Cs2GeSe3 [C2/m] | LDA | mean electron effective mass 1.13 electron masses
Sc4AlGaN6 [C2] | LDA (remark: doubtful) | mean electron effective mass 0.35 electron masses
SrCaO2 [P-6m2], -1% uniaxial strain along [1-100] | WC (remark: doubtful) | mean electron effective mass 0.75 electron masses
chalcopyrite ZGP, biaxially strained by -3% in the (001) plane, cell otherwise fixed | r²SCAN | mean electron effective mass 0.33 electron masses
WMoS4 [Pm], biaxially strained by +2.25% in the (001) plane, cell otherwise fixed | rev-vdW-DF2 | mean electron effective mass 0.54 electron masses
YBiIn2O6 [P-3m1], biaxially strained by +4.5% in the (0001) plane, cell otherwise fixed | PBEsol | mean electron effective mass 0.50 electron masses
Zr3TiO8 [Amm2] | r²SCAN (remark: doubtful) | mean electron effective mass 2.51 electron masses
moschelite (HgI) [I4/mmm], +1.5% uniaxial strain along [100], other dimensions held | r²SCAN+D3(BJ) | mean electron effective mass 0.21 electron masses
Cs4PCl [P-6m2] | PBEsol | mean electron effective mass 0.25 electron masses
ZrSiN2O [Cc], on the lattice of GeSiN2O | PBE | mean electron effective mass 1.67 electron masses
CdZnSiTe4 [Aem2] | GLLB-SC | mean electron effective mass 0.67 electron masses
VReS4, freestanding sheet | LDA | mean electron effective mass 0.53 electron masses
GeSb2S2Te2, sheet, +0.8% biaxial strain in its plane | r²SCAN | mean electron effective mass 0.13 electron masses
PbCdS2 [P3m1] | PBEsol | mean electron effective mass 0.39 electron masses
rutile germanium oxide | RPBE | mean electron effective mass 0.16 electron masses
LaLuSc2O6 [P-3m1] | PBEsol | mean electron effective mass 0.93 electron masses
YBi2O4Cl [P4/mmm], +2.25% uniaxial strain along [001], other dimensions held | revTPSS | mean electron effective mass 0.26 electron masses
Ca2H2ClBr [P4mm] | PBE+D3(BJ) | mean electron effective mass 0.68 electron masses
CdZnAl4O8 [F-43m] | LDA | mean electron effective mass 0.31 electron masses
Ge2Si [P3m1], -0.75% uniaxial strain along [11-20] | GFN1-xTB (tight binding) (remark: doubtful: the gap is so narrow that the bands may be inverted) | mean electron effective mass 0.33 electron masses
NbVO5 [Cm], biaxially strained by -3.6% in the (001) plane, cell otherwise fixed | RPBE | mean electron effective mass 1.58 electron masses
Ga3P2As [P3m1], +1.6% biaxial strain in the (0001) plane | GLLB-SC | mean electron effective mass 0.19 electron masses
NaCuH2S2 [C2] | PBEsol | mean electron effective mass 0.57 electron masses
Sc2InGaS6 [P-3m1] | AM05 | mean electron effective mass 0.14 electron masses
cubic SrSnO3 [Pm-3m] | PBE+U | mean electron effective mass 0.20 electron masses
HgZnGa4S8 [C2], at 3 gigapascals | PBE | mean electron effective mass 0.20 electron masses
SbI3Cl8 [P-1] | PBE+D3 (remark: doubtful) | mean electron effective mass 2.27 electron masses
Zn2Cd2HgSe5 [P3m1] | RPBE (remark: doubtful: the gap is so narrow that the bands may be inverted) | mean electron effective mass 0.05 electron masses
Hf4S7Se [P3m1] | r²SCAN+rVV10 | mean electron effective mass 0.57 electron masses
Pb2HfZrO6 [P4/mmm] | r²SCAN (remark: doubtful) | mean electron effective mass 0.29 electron masses
YSc4InN6 [C2/m], +0.8% biaxial strain in the (001) plane | PBEsol (remark: doubtful) | mean electron effective mass 0.32 electron masses
Ga2YBN4 [P3m1] | optB88-vdW | mean electron effective mass 0.53 electron masses